Computed values

According to r2SCAN meta-GGA, an O atom (bonded to 2 Ga and 1 Zn; 2.69 Å from the defect) at an O vacancy holding two H (charge 0; as two H on metals; the missing O was bonded to 2 Ga and 2 Zn; nearest metals Ga at 2.2 Å, Ga at 2.4 Å, Zn at 2.5 Å, Zn at 2.6 Å and Ga at 3.6 Å) in amorphous GaZnO_x (Ga/Zn = 2/1) (remark: not checked against measurements; a learned potential made the glass; with the core hole its sign may differ) has an O 1s binding energy shift without final-state effects, relative to the O average in the defect-free film of 0.57 eV and an initial-state ΔBE(O 1s) vs. the same atom without the defect of 0.32 eV.

According to r2SCAN meta-GGA, a Se-for-P substitution next to a Cd-for-In substitution (SeP–CdIn) in InP (charge state 0) has a P Bader charge averaged over 3 atoms located 3.2 Å from the center of the defect of -0.81 e, an In Bader charge averaged over 3 atoms located 3.4 Å from the center of the defect of 0.85 e, an In Bader charge averaged over 5 atoms located 4.4 Å from the center of the defect of 0.82 e and an In Bader charge averaged over 3 atoms located 5.2 Å from the center of the defect of 0.82 e.

At the RPBE//rev-vdW-DF2 level, the reaction CH3OH* → CH2OH* + H* on Mo(110) precovered with 8.0 O per nm² (1.12 nm² cell) shows an activation barrier relative to the adsorbed reactant of 1.43 eV, an E$_a$,rev (from separately adsorbed products) of 1.07 eV and a ΔE$_a$,app (covered − clean), with gas-phase reference states of 0.60 eV.

According to r2SCAN on r2SCAN+rVV10 geometries, reacted GaEt3 (split into C2H5Ga (on Ir) and 2 × C2H5 (on Ir)) on pristine iridium (111) substrate (adsorbate coverage of 0.98 per nm²) (remark: other products may be lower) has a work function after adsorption of 4.54 eV.

At the r2SCAN+rVV10 level, the band of the skeletal bend at C bonded to O and Ru (mixed with the skeletal bend at Ru bonded to six C and O; the higher in wavenumber of 2 such; one mode per cell) at the reacting site after the step Ru(chd)(CO)3 → Ru(chd)(CO)2* + CO (chd = 1,3-cyclohexadiene) on hydroxylated α-Al$_2$O$_3$(0001) with a bridging OH density of 15.3 nm⁻² (supercell cross-section 1.4 nm²) (remark: such values missed their lab check in r2SCAN+rVV10; the product may have lower forms; less sure, as it couples to atoms that were held) shows a harmonic frequency ω of 568 1/cm.

At the binary-encounter-Bethe (BEB) theory on G0W0 levels//ωB97X-D3(BJ) level, gaseous In(OSiH3) (name: (siloxo)indium) (remark: not checked against measurements) shows an electron-impact TICS at 10 eV of 0.0259 Å², an electron-impact TICS at 12 eV of 0.651 Å², an electron-impact TICS at 15 eV of 2.09 Å², an electron-impact TICS at 20 eV of 4.45 Å², an electron-impact TICS at 30 eV of 7.52 Å² and an electron-impact TICS at 50 eV of 10.1 Å².

According to RPBE on rescaled r2SCAN geometries, an unsupported 1.79-nm-thick nanosheet with (100) faces, made of TaC (Fm-3m, No. 225) (8-atomic-layer-thick film) (remark: this method missed its lab check on elements' work functions) has an electron work function of 3.49 eV.

According to r2SCAN meta-GGA, an In atom (neighbours O at 2.04, 2.09, 2.30 and 2.37 Å; H at 1.73 Å; nearest metal In at 3.34 Å; 1.73 Å from the defect) at an O vacancy holding two H (charge 0; as two H on metals; the missing O was bonded to 3 In; nearest metals In at 1.9 Å, In at 2.1 Å, In at 2.3 Å, In at 3.1 Å and Ga at 3.4 Å) in a-InGaZnO (In:Ga:Zn = 2:1:1) (remark: not checked against measurements; a learned potential made the glass; with the core hole its sign may differ) has an In 1s binding energy shift without final-state effects, relative to the In average in the defect-free film of 0.33 eV and an initial-state ΔBE(In 1s) vs. the same atom without the defect of 0.00 eV.